| Compound | Symmetry | Theory | Shear modulus of elasticity [GPa] | Modulus of elasticity [GPa] |
|---|---|---|---|---|
| Ni3InN (nickel indium nitride) | Pm-3m | DFT (r2SCAN) | 72 | 194 |
| Sr2As3O9I | P-3 | r2SCAN+rVV10 | 31 | 78 |
| FeRh3Bi12 | R-3 | r2SCAN+rVV10 | 39 | 99 |
| NiBeSi (nickel beryllium silicide) | Cmce | DFT (r2SCAN) | 98 | 240 |
| LuFe2GeC | Cmcm | DFT (r2SCAN) | 77 | 195 |
| LiCuMnSnO4 | I-4 | r2SCAN+U | 19 | 54 |
| Fe-Ir-Ga compound Fe3Ir4Ga | P4/mmm | DFT (r2SCAN) | 91 | 243 |
| Zr3Nb2Sn2As | I4/m | DFT (r2SCAN) | 59 | 154 |